DFT results

[r²SCAN] YbIn2 [P63/mmc]: electrons per atom (filled shells, Yb 5d) = 1.8, band centre from the Fermi level (filled shells, Yb 5d) = -3.33 eV, electrons per atom (filled shells, Yb 4f) = 13.8, band centre from the Fermi level (filled shells, Yb 4f) = -0.30 eV, electrons per atom (filled shells, In 5s) = 0.9, band centre from the Fermi level (filled shells, In 5s) = -6.29 eV
[r²SCAN] BaSrLaBiO6 [Pc]: electrons per atom (filled shells, Bi 6s) = 1.0, band centre from the valence band top (filled shells, Bi 6s) = -7.93 eV, electrons per atom (filled shells, Bi 6p) = 1.1, band centre from the valence band top (filled shells, Bi 6p) = -3.28 eV, electrons per atom (filled shells, O 2p) = 5.1, band centre from the valence band top (filled shells, O 2p) = -1.23 eV
[r²SCAN] Sc5Mg4Co2 [Pbam]: electrons per atom (filled shells, Sc 3d) = 2.0, band centre from the Fermi level (filled shells, Sc 3d) = -1.23 eV, electrons per atom (filled shells, Co 3d) = 8.0, band centre from the Fermi level (filled shells, Co 3d) = -1.75 eV
[r²SCAN] MgInAl2 [P4mm]: electrons per atom (filled shells, In 5s) = 1.2, band centre from the Fermi level (filled shells, In 5s) = -5.37 eV, electrons per atom (filled shells, In 5p) = 2.3, band centre from the Fermi level (filled shells, In 5p) = -3.65 eV, electrons per atom (filled shells, Al 3p) = 2.2, band centre from the Fermi level (filled shells, Al 3p) = -3.98 eV
[r²SCAN] Ti2TaIn [P4/mmm]: electrons per atom (filled shells, In 5p) = 2.5, band centre from the Fermi level (filled shells, In 5p) = -2.60 eV
[r²SCAN] Pd2PtGa8 [C2/m]: electrons per atom (filled shells, Pd 4d) = 9.2, band centre from the Fermi level (filled shells, Pd 4d) = -3.95 eV, electrons per atom (filled shells, Pt 5d) = 8.9, band centre from the Fermi level (filled shells, Pt 5d) = -4.36 eV, electrons per atom (filled shells, Ga 4s) = 1.1, band centre from the Fermi level (filled shells, Ga 4s) = -6.62 eV
[r²SCAN] Pd3CuAu [C2/c]: electrons per atom (filled shells, Pd 4d) = 9.4, band centre from the Fermi level (filled shells, Pd 4d) = -2.29 eV, electrons per atom (filled shells, Cu 3d) = 9.8, band centre from the Fermi level (filled shells, Cu 3d) = -1.87 eV, electrons per atom (filled shells, Au 5d) = 9.7, band centre from the Fermi level (filled shells, Au 5d) = -4.16 eV
[r²SCAN] sodium thallide [Cmcm]: electrons per atom (filled shells, Tl 6s) = 1.5, band centre from the Fermi level (filled shells, Tl 6s) = -6.22 eV, electrons per atom (filled shells, Tl 6p) = 2.1, band centre from the Fermi level (filled shells, Tl 6p) = -1.79 eV